DFT results

At the r2SCAN+rVV10 level, an O vacancy near the o-HfO2(100)/a-SiO2 interface (1.8 Å into the orthorhombic HfO2 from interface 1, total charge 0, reaction: the O vacancy + H2 → 2 H on its cations) (remark: one path at one site in one model; an end point may not be fully relaxed; the path dips below its end; not checked against measurements) shows an energy of the final state with respect to the neutral site plus free H2 of -1.23 eV.